First-principles data

Ga8IrSc2 (P4/mmm) / r2SCAN / scandium 3d density of states at the Fermi energy per eV per scandium atom 0.46 / iridium 5d density of states at the Fermi energy per eV per iridium atom 0.30 / gallium 4s density of states at the Fermi energy per eV per gallium atom 0.072 / gallium 4p density of states at the Fermi energy per eV per gallium atom 0.20
Co4MnTa (F-43m) / r2SCAN / tantalum 5d density of states at the Fermi energy per eV per tantalum atom 0.70 / manganese 3d density of states at the Fermi energy per eV per manganese atom 0.35 / cobalt 3d density of states at the Fermi energy per eV per cobalt atom 0.83